DFT results

crystal; space group; case; theory; remark; result
Zn5Hg2S6Te; R3m, No. 160; neutral vacancy on the mercury sublattice (V_Hg) (site 1 of 2), simulation box of 42 atoms; r2SCAN0; doubtful; net spin moment of the cell 0.000 μB
trigonal strontium bismuth oxide (SrBi₂O₆); #162; aluminum atom occupying a bismuth lattice site, 1 in every 6 substituted; r²SCAN; -; "net spin moment of the cell 2 μB; largest spin moment on one atom 0.292 μB"
tetragonal perovskite HfSrO3; -; hafnium-site rhodium (Rh_Hf), 1 out of 6; SCAN; -; "net spin moment of the cell 1 μB; largest spin moment on one atom 0.600 μB"
Zn4SeTe3; P-43m, No. 215; zinc-site antimony (Sb_Zn), 1 out of 16; r²SCAN; -; "net spin moment of the cell 1 μB; largest spin moment on one atom 0.324 μB"
MnAlGe; Pnma; neutral Al vacancy, 24-atom cell; r²SCAN; doubtful: the moment doesn't fit the electron count, so bands are partly filled on this k-mesh; "net spin moment of the cell 14.87 μB; largest spin moment on one atom 2.894 μB"
Ba3SSe2; C2/c, No. 15; neutral vacancy on the barium sublattice (V_Ba) (site 2 of 2), simulation box of 36 atoms; GGA-PBEsol; doubtful: the moment doesn't fit the electron count, so bands are partly filled on this k-mesh; "net spin moment of the cell 1.335 μB; largest spin moment on one atom 0.241 μB"
zinc-blende CdTe; F-43m; Nb substituting for Cd, 6.25% Nb; GGA-PBEsol; doubtful: the moment doesn't fit the electron count, so bands are partly filled on this k-mesh; "net spin moment of the cell 2.749 μB; largest spin moment on one atom 1.589 μB"
Hf3GeO8; I-42m, No. 121; hafnium-site lutetium (Lu_Hf) (8-fold site), 1 out of 12; r2SCAN+D3(BJ); doubtful: the moment doesn't fit the electron count, so bands are partly filled on this k-mesh; "net spin moment of the cell 0.891 μB; largest spin moment on one atom 0.073 μB"
GaAl7P4As4; P1; neutral Al vacancy (site 6 of 7), 32-atom cell; r²SCAN; doubtful: the moment doesn't fit the electron count, so bands are partly filled on this k-mesh; "net spin moment of the cell 1.667 μB; largest spin moment on one atom 0.388 μB"
3R-InCuO2; -; copper-site manganese (Mn_Cu), 1 out of 7; BEEF-vdW; doubtful: the moment doesn't fit the electron count, so bands are partly filled on this k-mesh; "net spin moment of the cell 4.891 μB; largest spin moment on one atom 4.208 μB"
chalcopyrite CuBS2; -; copper-site titanium (Ti_Cu), with 10% titanium; LDA; -; "net spin moment of the cell 2.926 μB; largest spin moment on one atom 1.730 μB"
ZnBa2O2Cl2; C2/m, No. 12; neutral vacancy on the barium sublattice (V_Ba), simulation box of 28 atoms; GGA-PBEsol; -; "net spin moment of the cell 2 μB; largest spin moment on one atom 0.361 μB"